First-principles data

compound; space group; theory; result
LiLa2BiI6; Cm; HSE06; computed least direct gap 1.15 eV
WTeO6; R-3; HSE06; computed least direct gap 3.85 eV
MgVO3; P-1; HSE06; computed least direct gap 3.05 eV
HfO(OH)Cl; C2/m; HSE06; "computed least direct gap 5.96 eV; computed band gap with spin-orbit coupling 5.90 eV; density 5.64 g/cm³; energy above competing phases 56 meV/atom"